compound; symmetry; system; functional; remark; result
L10 RhV; -; Ag-on-vanadium substitution (Ag(V)), 1 in 16; vdW-DF3-opt2; -; electronic DOS in a window of about ±0.4 eV centered on the Fermi energy 1.102 states/eV per atom
Sc4GeO8; C2/m; -; rigid-ion Morse (force field); -; compression modulus 133 GPa
Ba2As; Pnma, #62; -; LDA; -; electronic DOS in a window of about ±0.4 eV centered on the Fermi energy 0.832 states/eV per atom
GaPd2Y; -; thin film exposing the (100) face, about 7 Å thick, with Al for the outermost Ga; HSE06; -; work function φ 4.25 eV
WMo7; R-3m; -; r²SCAN+SOC; -; electronic DOS in a window of about ±0.4 eV centered on the Fermi energy 0.596 states/eV per atom
K3CuC4N4; R3c; neutral C vacancy (3-fold site), 48-atom cell, from the pure elements; r2SCAN; -; formation energy E_f 3.44 eV
AlCrIn2O6; R3, #146; -; LDA; -; "directionally averaged hole effective mass (harmonic mean) 3.258 m_0; shear modulus (VRH average) 97.27 GPa; aggregate Young's modulus Y (VRH) 251.1 GPa; elastic modulus C11 379.5 GPa; elastic modulus C12 174.9 GPa; elastic modulus C13 129.0 GPa"
Zr2Co2Au; P4/mbm; neutral Co-on-Zr antisite, 30-atom cell; PBEsol; doubtful; total spin moment m_s of the cell 2.748 μB